{"compound": "BN", "space_group": "F-43m", "system": "F on N's site, charge +1, 1 unpaired electron", "method": "DFT-r2SCAN", "radial distance R of the 3 nearest B atoms from F [Å]": 1.74, "interatomic distance r(F–B) to the 4th closest B atom [Å]": 2.07}